Computed values

a bilayer of GaSe-type Ga2SSe (S-Ga-Ga-Se from the bottom) on SnS2 in AbC BaaB stacking, sites lettered from the bottom, anions in capitals, strained to a common lattice | optB86b-vdW (remark: not checked against measurements; sensitive to the choice of valence shells) | energy relative to AbC AccA stacking 1.59 meV per unit cell | spacing of the atomic planes bounding the van der Waals gap 3.041 angstrom